SrPbSn2O6 (I-42m) was studied in rSCAN (remark: doubtful: the cell and its end members may not have kept one structure), where its energy of mixing ΔE_mix (reference states: SrSnO3 and PbSnO3, both in space group I4/mcm) equals -1.862 meV/atom.